Calculated properties

When Sb incorporated in place of trivalent Si (bonded to three C) near the interface between SiO2 and basal-plane 4H-SiC (interface 1 (SiO2 on the silicon face, (0001), of 4H-SiC), 0.8 Å into the 4H-SiC) is calculated with HISS (remark: one site in one model; shallow levels aren't counted), the equilibrium charge state for E_F = E_VBM of 4H-SiC is 1 e and the q(E_F = E_C), 4H-SiC is 0.00 e.